Calculated properties

| Crystal | System | Theory | Remark | Adsorption energy (negative values indicate binding) [eV] |
|---|---|---|---|---|
| MoO₂Br₂ adsorbed on Mo(110) with a precoverage of 3.6 C₂H₅ nm⁻² | 1.12 nm² cell | RPBE//rev-vdW-DF2 | the same calculation in rev-vdW-DF2 missed its lab check on clean surfaces; the layer rearranges into a higher form than its reference, and a lower one may exist | -2.43 |
| H₂_ads on rhodium (100) | - | optB88-vdW//rev-vdW-DF2 | the same calculation in rev-vdW-DF2 missed its lab check; some starts fell apart, so it may be short-lived | -0.07 |